DFT results

r2SCAN ΔSCF on r2SCAN+rVV10 geometries gives an F atom (bonded to B) of intact adsorbed BF3 on pristine (001) facet of m-HfO2 (coverage = 0.95/nm2) (remark: its lab check passed, but had no case like this; the surface is metastable, as it has a lower form; partly dissociated, with a bond stretched by over 18%; at best metastable, as a reacted form is lower; a bond of the surface opens) a F 1s binding energy (referenced to the vacuum level of the adsorbate-free surface, calibrated to one measured line) of 692.05 eV.